First-principles data

Q: What does r2SCAN meta-GGA give for the (10-10) surface plane of MgZn2-type HfAl2 (thickness t = 9.0 Å)?
A: The density of states within about 0.2 eV of the Fermi level is 0.425 states/eV per atom.

Q: What does DFT (PBEsol) give for neutral V_Co in Nb4Co4Sn3Pb (P-43m, no. 215) (24-atom simulation cell)?
A: The mean outward shift of the defect site's first shell of neighbours is -0.044 Å and the largest shift of a host atom is 0.134 Å.